Simulation summary

hydroxylated α-cristobalite SiO2(101) with 4.9 single silanols per nm², reaction O-Ni(C5H5)* + H2O + H2O → O-Ni(OH)* + CpH + H2O (co-reactant's ligand exchange; following O-H* + NiCp2 → O-Ni(C5H5)* + CpH; the grafted Ni is bonded to one O of the surface), 1.63 nm² cell by transition-state theory on RPBE//r2SCAN+rVV10 (remark: r2SCAN+rVV10 missed its lab check on barriers; a higher saddle may lie on the way; a spin crossing wasn't calculated; the path was followed in a higher electronic state) => log10 of the rate constant of crossing the barrier in s⁻¹ (from the adsorbed state, 100 °C) -5.3, log10 of the rate constant of crossing the barrier in s⁻¹ (from the adsorbed state, 200 °C) -1.7, log10 of the rate constant of crossing the barrier in s⁻¹ (from the adsorbed state, 300 °C) 0.6, log10 of the rate constant of crossing the barrier in s⁻¹ (from the adsorbed state, 400 °C) 2.3
HfF4(100), ligand transfer F* + AlCl3 → Cl* + AlFCl2, which hands Cl to a top Hf atom (originally bonded to 6 F), 1.52 nm² cell by transition-state theory on r2SCAN+rVV10 (remark: this method missed its lab check on barriers; the products lie above the transition state) => log10 of the rate constant of crossing the barrier in s⁻¹ (from the adsorbed state, 150 °C) 8.1, log10 of the rate constant of crossing the barrier in s⁻¹ (from the adsorbed state, 250 °C) 8.8, log10 of the rate constant of crossing the barrier in s⁻¹ (from the adsorbed state, 350 °C) 9.3
otherwise Cl-covered Si(001)-2×1, reaction F* + H* → HF(g) (recombinative desorption) at the two atoms of one dimer (Ge-F and Ge-H), 2.36 nm² cell by transition-state theory on HSE06-D3(BJ)//r2SCAN+rVV10 with a ωB97M-V cluster correction (remark: r2SCAN+rVV10 missed its lab check on barriers) => log10 of the rate constant of crossing the barrier in s⁻¹ (400 °C) -0.9, log10 of the rate constant of crossing the barrier in s⁻¹ (600 °C) 2.3, log10 of the rate constant of crossing the barrier in s⁻¹ (800 °C) 4.4, log10 of the rate constant of crossing the barrier in s⁻¹ (1000 °C) 5.8
ZnO(0001) (wurtzite, hydroxylated, 5.6 bridging OH per nm²), reaction O-H* + InCl3 → O-InCl2* + HCl (first ligand exchange), 1.08 nm² cell by transition-state theory on rev-vdW-DF2//r2SCAN+rVV10 (remark: r2SCAN+rVV10 missed its lab check on barriers; the polar slab has an unscreened field; the products lie above the transition state; the saddle may be that of another motion) => log10 of the rate constant of crossing the barrier in s⁻¹ (from an intermediate, 100 °C) -12.9, log10 of the rate constant of crossing the barrier in s⁻¹ (from an intermediate, 200 °C) -7.0, log10 of the rate constant of crossing the barrier in s⁻¹ (from an intermediate, 300 °C) -3.1, log10 of the rate constant of crossing the barrier in s⁻¹ (from an intermediate, 400 °C) -0.4
clean Si0.75Ge0.25(001)-2×1, strained to the lattice of Si (−1.0%), reaction Bi (adatom) + Si (top layer) → Bi (top layer) + Si (adatom) (an adatom's exchange into the top layer), 2.36 nm² cell by transition-state theory on rev-vdW-DF2//r2SCAN+rVV10 (remark: not checked against measurements; one random arrangement of the alloy) => log10 of the rate constant of crossing the barrier in s⁻¹ (400 °C) 5.7, log10 of the rate constant of crossing the barrier in s⁻¹ (600 °C) 7.4, log10 of the rate constant of crossing the barrier in s⁻¹ (800 °C) 8.5, log10 of the rate constant of crossing the barrier in s⁻¹ (1000 °C) 9.3
InAs (110) surface, otherwise clean, reaction Ga(C2H5)2* → GaC2H5* + H* + C2H4(g) (β-hydride elimination; the group's β H atom goes to a surface In atom that is bonded to its site) at two bonded surface atoms (In-H and As-Ga(C2H5)2), 1.57 nm² cell by transition-state theory on HSE06-D3(BJ)//r2SCAN+rVV10 (remark: not checked against measurements) => log10 of the rate constant of crossing the barrier in s⁻¹ (400 °C) -0.8, log10 of the rate constant of crossing the barrier in s⁻¹ (550 °C) 1.7, log10 of the rate constant of crossing the barrier in s⁻¹ (700 °C) 3.4
2×1-reconstructed Ge(001), otherwise Cl-terminated, reaction I* + H* → HI(g) (recombinative desorption) at the two atoms of one dimer (Ge-I and Sn-H), 2.56 nm² cell by transition-state theory on r2SCAN+rVV10 (remark: this method missed its lab check on barriers; the products lie above the transition state) => log10 of the rate constant of crossing the barrier in s⁻¹ (300 °C) 3.0, log10 of the rate constant of crossing the barrier in s⁻¹ (400 °C) 4.4, log10 of the rate constant of crossing the barrier in s⁻¹ (500 °C) 5.5
a-Si3N4 (4.3 F nm⁻², 4.3 NH nm⁻²), etch step (*N)3SiF + Cl(g) → (*N)2SiClF + *N• (Cl• breaking the Si-N back bond, from the Si side), at a site with one Si that starts bonded to F at 1.58, N at 1.73, N at 1.77 and N at 1.80 Å, whose 1.80 Å bond breaks, 1.16 nm² cell by transition-state theory on r2SCAN+rVV10 (remark: this method missed its lab check on barriers; a barrierless path may exist; a lower path may exist; for an etchant aimed at that atom, though a free one may go elsewhere; its edge-sharing tetrahedra may be unusually reactive; one patch of a glass that a learned potential made; one site of one small amorphous model; semilocal DFT tends to lower or remove radicals' barriers; the surface is metastable, as it has a lower form) => log10 of the rate constant of crossing the barrier in s⁻¹ (from the adsorbed state, 25 °C) 5.3, log10 of the rate constant of crossing the barrier in s⁻¹ (from the adsorbed state, 250 °C) 8.6, log10 of the rate constant of crossing the barrier in s⁻¹ (from the adsorbed state, 600 °C) 10.4